Crystal & Case & Functional & Remark & Result \\
\hline
an O vacancy near the interface of Al2O3 on 4H-SiC(0001) & 4.3 Å into the amorphous Al2O3 from interface 2, the C face, (000-1), of 4H-SiC against Al2O3, at a site bonded to 3 Al & TASK & one site in one model; a metastable level in HSE06; not converged with the cell's size; a lower structure may be missing; the same calculation in HSE06 missed its lab check & ε(+2/+1) − E$_{VBM}$, 4H-SiC 1.15 eV \\
interstitial C near the interface of SiO$_2$ with the ±c faces of 4H-SiC & 0.9 Å into amorphous SiO$_2$ from interface 2 (C face, (000$\bar{1}$), of 4H-SiC), bonded to 2 O + 1 Si at charge +1 and to 2 O + 2 Si at charge -2 & r2SCAN & one site in one model; one charge is only metastable; includes a wider rearrangement of the stack; the defect moves or rebonds away from this site; its depth differs with its charge; the same calculation in HSE06 missed its lab check & ε(0/-1) − E$_{VBM}$, 4H-SiC 2.94 eV \\